Task: estimate the r2SCAN result for Sb substituting for Bi in Ba5Bi2P in P-1 (1 in 8).
Answer: density of states N(E) averaged over approximately E_F ± 0.4 eV 0.565 states/eV per atom

Q: What does HSE06 give for an InBNP(010) slab in Cm (7.5 Å thin film)?
A: The calculated E_g is 1.33 eV.

Task: estimate the HSE06 result for a W2GeSi3(100) slab in P2_1/m (9.1 Å thin film).
Answer: calculated E_g 0.00 eV

Q: What does HSE06 give for CsHgBiF6 in P312?
A: The a is 6.294 Å and the unit-cell parameter c is 6.230 Å.

Task: estimate the PBEsol result for neutral interstitial H (H_i) in PtNi6Ge in P-6m2 (24 atoms/cell) (remark: doubtful).
Answer: net spin magnetization integrated over the cell 3.64 μ_B

Q: What does PET-OMAD-S (machine-learned potential) give for Cu2InAlTe4 in I-42m?
A: The bulk modulus is 52 GPa.

Q: What does PET-OMat-S (machine-learned potential) give for a neutral vacant In site (VIn) in Cu2InAlO4 in C2/m (supercell size: 32 atoms, reference: pure elements)?
A: The formation energy is 4.74 eV.

Q: What does PBEsol give for RhPt2Cu4Ni in I4/mmm?
A: The ΔH_f is 0.00 eV/atom.

Q: What does vdW-DF-C09 give for CaMgZnGe2 in F222?
A: The density of states N(E) averaged over approximately E_F ± 0.4 eV is 0.326 states/eV per atom.

Q: What does HSE06 give for a LaAuGe(11-20) slab in P-6m2 (11.0 Å thin film)?
A: The calculated E_g is 0.00 eV.

Task: estimate the r2SCAN result for a Sb substitutional on Pt (SbPt) in Pt2Te3 in R-3c (site fraction 1/12).
Answer: a 6.970 Å, unit-cell parameter c 18.43 Å, avg. dopant–NN distance (6 neighbors) 3.008 Å and atomic volume change ΔΩ/Ω_0 3.094 %

Q: What does HSE06 give for CuAgB2Se4 in I-4?
A: The calculated E_g is 2.66 eV.

Q: What does LDA give for CaBi in P4/mmm?
A: The density of states N(E) averaged over approximately E_F ± 0.4 eV is 0.399 states/eV per atom.

Q: What does r2SCAN give for PdNi5 in P-3m1?
A: The density of states N(E) averaged over approximately E_F ± 0.2 eV is 1.252 states/eV per atom, the spin polarization near the Fermi level is -75.42 % and the largest atomic spin magnetic moment is 0.850 μ_B.

Task: estimate the r2SCAN result for an Ag substitutional on W (AgW) in tungsten digermanide in I4/mmm (site fraction 1/9).
Answer: energy of substitution 2.20 eV

Task: estimate the PET-OMat-S (machine-learned potential) result for HfCo4Ge6 in I-42m.
Answer: G_Hill 67.14 GPa, E_Hill 172.9 GPa, single-crystal elastic constant C11 250.8 GPa, single-crystal elastic constant C12 78.48 GPa, single-crystal elastic constant C13 71.85 GPa and single-crystal elastic constant C33 273.8 GPa

Task: estimate the HSE06 result for a Mg substitutional on Sn (MgSn) in D019 Ti3Sn (site fraction 1/6).
Answer: density of states N(E) averaged over approximately E_F ± 0.4 eV 0.688 states/eV per atom

Q: What does HSE06 give for a Ge substitutional on O (GeO) (6-fold site) in SRO in I4/mcm (site fraction 1/24)?
A: The energy of substitution is 6.00 eV.

Task: estimate the PBEsol result for Mn3Cr7FeSi5 in R3m (remark: doubtful).
Answer: crystallographic density D_x 6.656 g/cc, nearest-neighbor distance averaged over all atoms 2.400 Å, a 7.998 Å, unit-cell parameter c 9.797 Å, mean separation ⟨d⟩ between iron and its 14 closest neighbors 2.592 Å and mean separation ⟨d⟩ between chromium and its 14 closest neighbors 2.615 Å

Q: What does r2SCAN+rVV10 give for Co3PtAl4 in R3?
A: The ΔH_f is -0.54 eV/atom.

Task: estimate the HSE06 result for a WMoC(10-10) slab in P-3m1 (5.3 Å thin film).
Answer: workfunction 3.63 eV

Task: estimate the HSE06 result for a Nb2CrRuN2(110) slab in P4mm (6.4 Å thin film).
Answer: calculated E_g 0.00 eV

Task: estimate the r2SCAN result for the (110) surface of CaY2Cu in P4/mmm (4.9 Å film).
Answer: density of states N(E) averaged over approximately E_F ± 0.2 eV 0.834 states/eV per atom

Task: estimate the BLYP result for a Pb substitutional on Hg (PbHg) in TaHg3 in Pm-3m (16.7% Pb doping).
Answer: density of states N(E) averaged over approximately E_F ± 0.4 eV 0.554 states/eV per atom

Q: What does mBEEF give for a HfTiTaPd(110) slab in P4mm (6.8 Å thin film)?
A: The workfunction is 4.19 eV.

Q: What does LDA give for a Ti6Sn2O(111) slab in Fm-3m (9.5 Å thin film) (remark: doubtful: it includes the strain energy of another functional's geometry)?
A: The surface energy γ is 1.97 J/m2.

Task: estimate the r2SCAN+rVV10 result for a neutral Sn vacancy (site 1 of 2) in HfSn2PtS8 in P3m1 (36-atom cell).
Answer: average outward relaxation of the first-neighbor shell around the defect -0.245 Å and maximum host-atom displacement Δr_max 1.941 Å

Q: What does BEEF-vdW give for a SrZnGa2(001) slab in Cmcm (10.1 Å thin film)?
A: The density of states N(E) averaged over approximately E_F ± 0.2 eV is 0.708 states/eV per atom.

Task: estimate the AM05 result for Rb2TeBrCl3I2 in Cm (remark: doubtful: it includes the strain energy of another functional's geometry).
Answer: ΔH_f -1.09 eV/atom

Q: What does r2SCAN+D3(BJ)-ATM+SOC give for a Sb substitutional on Ge (SbGe) in Nb5BGe3 in P6_3/mcm (16.7% Sb doping)?
A: The density of states N(E) averaged over approximately E_F ± 0.4 eV is 0.494 states/eV per atom.

Task: estimate the r2SCAN+D3(BJ) result for the (111) surface of La6CSb2 in Fm-3m (5.8 Å film).
Answer: workfunction 2.74 eV

Q: What does HSE06 give for MoPt2-type WPt2?
A: The density of states N(E) averaged over approximately E_F ± 0.4 eV is 0.408 states/eV per atom.